Simulation summary

amorphous In-Zn mixed oxide with a molar In-to-Zn ratio of 1:3, O atom (bonded to 3 In and 1 Zn at 2.04 to 2.25 Å), undefected host, quenched structure no. 6
functional: r2SCAN with semicore states
remark: such values missed their lab check; a learned potential made the glass
¹⁷O NMR quadrupolar coupling parameter C_Q: 2.25 MHz

B at the bcc W Σ19 (116)[1-10] symmetric tilt boundary, 0.62 nm² per solute atom
functional: RPBE
remark: only its sign in r2SCAN was checked against measurements
Rice-Wang strengthening energy per solute atom (positive = strengthening, negative = embrittling), solute left at its as-cleaved site: 0.29 eV

the product complex of the gas-phase ligand exchange W((CH3)3CN)2(N(CH3)2)2 + Si2H6 → WH((CH3)3CN)2(N(CH3)2) + CH3N(CH3)SiH2SiH3, singlet
functional: ωB97X-D3(BJ)
r_Si–N (bond formed during the reaction): 1.77 Å
MBO of the Si–N bond that forms in the reaction: 0.93

reduction half-reaction [PtCl2(OH)2(H2O)2] + 2 e⁻ ⇌ [PtCl2(OH)2]²⁻ + 2 H2O in aqueous solution
functional: PBE0-D3(BJ)/SMD//B3LYP-D4 with 12 explicit outer waters
remark: the method's mean absolute error on like measurements is 0.19 V
standard reduction potential on the SHE scale: 0.78 V

bare AlN(10-10), O atom (bonded to C, and to Al of the surface; O-C 1.33 Å, O-surface Al 1.77 Å; one of 2 alike) of intact adsorbed W(CO)6, coverage 1.08 per nm²
functional: r2SCAN ΔSCF on r2SCAN+rVV10 geometries
remark: its lab check passed, but had no case like this; at best metastable, as a reacted form is lower; a bond of the surface opens
O 1s core-level binding energy (CLBE, from the surface's pre-adsorption vacuum level, aligned to one measured peak): 535.99 eV

surface reaction CH3CH2OH(ads) → CH3CH2O(ads) + H(ads) on Cp-covered Ir(111) (1.9 Cp nm⁻²), A = 1.61 nm²
functional: rev-vdW-DF2
remark: this method missed its lab check on clean surfaces' barriers; the layer has a lower arrangement that the search missed
energy barrier for the surface reaction from the adsorbed initial state: 0.65 eV
reverse barrier referenced to the products adsorbed separately: 0.62 eV

α-cristobalite SiO2(101) surface with 4.9 single silanol groups per nm², band of the torsion of OH bonded to Hf (one mode per cell) at the reacting site after the step O-Hf(OMe)3* + H2O → O-Hf(OH)(OMe)2* + MeOH (earlier: Hf(OMe)4 monomer binds at O-H and loses OMe as MeOH), simulation cell of 1.6 nm²
functional: GGA-PBEsol
remark: not checked against measurements; the product may have lower forms; less sure, as it couples to atoms that were held; rough, from few k-points
infrared band strength per cell, summed over the two in-plane axes: 31 km/mol

LaAlO3 in the amorphous state, one Ar atom, at one cell's bottleneck, in a ring of 1 Al, 3 La and 4 O atoms, centred 1.14 Å from the nearest atom of the undisturbed glass, closest contact Ar to O 2.52 Å
functional: rev-vdW-DF2 on r2SCAN+rVV10 geometries
remark: not checked against measurements; a learned potential made the glass; bonds of the glass change
gas permeation barrier, taken as the maximum insertion energy along the easiest path through the glass with respect to the free gas: 3.77 eV
migration barrier from the lowest-energy site to the highest saddle point on the most favorable path through the glass: 2.54 eV

ZrHfO4 (space group Pc), Mg dopant on a Hf site paired with a La dopant on a Hf site, polar orthorhombic phase, Hf and Zr in alternate (001) planes, charge 0, spin 1/2, about C1 symmetry, nucleus: La with 8 O at 2.20 to 2.98 Å, part of the defect, 4.46 Å from the atom with the most spin
functional: HSE06
remark: a lower, rearranged state exists; the isotropic part lacks core polarization
isotropic HFCC for lanthanum-139: 0.18 MHz
b(¹³⁹La) (A∥ = a_iso + 2b): 0.45 MHz

aqueous conversion of [Hf(C4H2O4)(OH)2(H2O)5] (dodecahedral, singlet, ligand bound by 1 carboxyl O) to [Hf(C4H2O4)(OH)2(H2O)2] (octahedral, singlet, ligand bound by 2 carboxyl O), balanced by liquid water; ligand, in any protonation state: maleate
functional: ωB97M-V/SMD//B3LYP-D4 with 12 explicit outer waters and a learned potential's vibrations
remark: not checked against measurements; unsure by about 10 kJ/mol
ΔG°(25 °C): 18.0 kJ mol⁻¹

Ta(NH)I3* → TaNI3* + H* on the N-terminated ε-TaN(10-11) surface
functional: harmonic transition-state theory on rev-vdW-DF2
remark: this method missed its lab check on barriers; a pose with a barely broken bond is lower; further bonds break past the saddle
lg(k_fwd/s⁻¹) at 200 °C: 1.6
lg(k_fwd/s⁻¹) at 300 °C: 3.6
lg(k_fwd/s⁻¹) at 400 °C: 4.9

β-ZrF4(-111), reaction Zr* + 4 F* + 4 C2H6(g) → Zr vacancy + Zr(C2H5)4(g) + 4 HF(g) at a top Zr atom (originally bonded to 6 F), 1.80 nm² cell
functional: r2SCAN+rVV10
remark: this method missed its lab check on which materials etch
ΔE_overall per atom removed: 13.04 eV

Si(100)-(2×1):H with one H bonded to each Si of every dimer, band of the skeletal bend at Si bonded to C, two O and Si (mixed with the skeletal bend at Si bonded to four Si; the higher in wavenumber of 2 such; one mode per cell) at the reacting site after the step Si-H* + Si(nPr)(OMe)3 → Si-Si(nPr)(OMe)2* + MeOH, simulation cell of 1.2 nm²
functional: rev-vdW-DF2
remark: not checked against measurements; the product may have lower forms
IR intensity per cell with the field normal to the surface: 1.6 km/mol

gas-phase abstraction Cu(P(CH3)3)(acac) + OH → Cu(CH3C(O)CHC(CH2)O)(P(CH3)3) + H2O, acac: acetylacetonate
functional: ωB97M-V//ωB97X-D3(BJ)
Eckart tunneling correction factor for the highest transition state at 100 °C: 1
Eckart tunneling correction factor for the highest transition state at 200 °C: 1
Eckart tunneling correction factor for the highest transition state at 300 °C: 1
Eckart tunneling correction factor for the highest transition state at 400 °C: 1

amorphous In-Zn mixed oxide with a molar In-to-Zn ratio of 1:1, In atom (bonded to 6 O at 2.04 to 2.48 Å), undefected host, quenched structure no. 7
functional: LAK on r2SCAN geometries
remark: such values missed their lab check, which had only other elements; a learned potential made the glass
¹¹⁵In C_Q: -396 MHz

bare, unpassivated (001) surface of the monoclinic polymorph of HfO2, O atom (in CHO2; bonded to C, and to Hf of the surface; one of 2 alike) of reacted HCOOH (split into CHO2 (on Hf) and H (on O)), adsorbate coverage of 0.95 per nm²
functional: r2SCAN ΔSCF on r2SCAN+rVV10 geometries
remark: its lab check passed, but had no case like this; the surface is metastable, as it has a lower form; other products may be lower
O 1s core-level binding energy (CLBE, from the surface's pre-adsorption vacuum level, aligned to one measured peak): 538.33 eV
O 1s BE shift from the substrate signal: 2.29 eV
O 1s core-level shift excluding final-state screening, relative to the same line of the substrate: 1.23 eV
O 1s final-state shift vs. the substrate line: 1.06 eV

amorphous In-Ga mixed oxide with a molar In-to-Ga ratio of 1:1, O atom (of those within 4 Å) whose 1s level changes most at an O vacancy (charge +2)
functional: LAK on r2SCAN geometries
remark: such values missed their lab check; a learned potential made the glass; some sites aren't minima in HSE06; some sites include a lasting rearrangement of the glass
size of the quadrupole coupling C_Q of ¹⁷O, mean over the 3 sites where it's bonded to 3 In: 4.35 MHz
average magnitude of C_Q = e²qQ/h for ¹⁷O over the 9 sites with a bonding environment of 3 In and 1 Ga: 2.57 MHz
size of the quadrupole coupling C_Q of ¹⁷O, mean over the 3 sites where it's bonded to 4 In: 2.05 MHz
average magnitude of C_Q = e²qQ/h for ¹⁷O over the 9 sites with a bonding environment of 1 In and 2 Ga: 4.22 MHz

amorphous Ga2O3, O atom (bonded to 4 Ga at 1.83 to 2.03 Å), defect-free, quenched sample 6
functional: r2SCAN with semicore states
remark: such values missed their lab check; a learned potential made the glass
¹⁷O NMR quadrupolar coupling parameter C_Q: -2.04 MHz

WSi2 (C11b), (112)[1-10] symmetric tilt GB, Ru on Si site, 0.82 nm² per solute atom
functional: r²SCAN
remark: not checked against measurements; the solute relaxes over 1 Å off that site
lowest segregation energy, referenced to a substitutional site in bulk WSi2 (negative values favour segregation): -2.40 eV

elementary step CH3CH* + * → CH3C* + H* on NiAl(100) with Al termination
functional: harmonic transition-state theory on optB88-vdW//rev-vdW-DF2
remark: the same calculation in rev-vdW-DF2 missed its lab check on barriers
lg(k_fwd/s⁻¹) at 200 °C: 0.1
lg(k_fwd/s⁻¹) at 300 °C: 2.5
lg(k_fwd/s⁻¹) at 400 °C: 4.2
log10 of the reverse rate coefficient in s⁻¹ per surface site at 300 °C, for unit coverages of the reacting species: 0.9

hydroxylated (0001) surface of hexagonal La2O3 with 10.0 OH groups per nm², Cl atom (in Cl4Ta; bonded to Ta; one of 4 alike) of the adsorbed product of the step O-H* + TaCl5 → O-TaCl4* + HCl, adsorbate coverage of 0.83 per nm²
functional: PBEsol ΔSCF on r2SCAN+rVV10 geometries
remark: its lab check passed, but had no case like this; one of several forms of this termination; the surface is metastable, as it has a lower form; the product may have lower forms; a little less sure, as it converged slowly
Cl 2p3/2 core-level binding energy (CLBE, from the surface's pre-adsorption vacuum level, aligned to one measured peak): 203.67 eV

uncharged 180° domain wall in an SnS-type monolayer of Sn2SSe (Sn and S above, Sn and Se below), initial wall position between rows, 10-cell supercell containing two walls
functional: LDA
remark: not checked against measurements; the wall may be at a saddle, and functionals differ widely
domain wall formation energy (< 0 when stripe domains are lower in energy): 9.16 meV/Å
DW width, steepest-gradient estimate between rows: 10.8 Å
maximum polar displacement within a domain as a fraction of the single-domain value: 0.92

In2O3 in the amorphous state, O atom (bonded to 4 In at 2.11 to 2.23 Å), undefected host, quenched structure no. 5
functional: r2SCAN with semicore states
remark: such values missed their lab check; a learned potential made the glass
¹⁷O NMR quadrupolar coupling parameter C_Q: -2.62 MHz

O vacancy near an interface of the ZrO2/SiO2/Si(001) stack, 0.1 Å into amorphous SiO2 from interface 3 (second SiO2/ZrO2 interface), site bonded to 3 Zr
functional: r²SCAN
remark: one site in one model; the same calculation in HSE06 missed its lab check
thermodynamic transition level ε(+1/0) relative to the Si valence band maximum: 0.19 eV